Computed values

[rev-vdW-DF2] amorphous SiO2 with 4.1 OH per nm², band of the O-H stretch of hydrogen-bonded OH bonded to Si (one mode per cell) at the reacting site before the step O-H* + O-Hf(OMe)3* → (O)2Hf(OMe)2* + MeOH (earlier: Hf(OMe)4 monomer binds at O-H and loses OMe as MeOH), 1.5 nm² cell (remark: such values missed their lab check in r2SCAN+rVV10; one small patch, and a learned potential made the glass): ν̃_harm = 3121 cm-1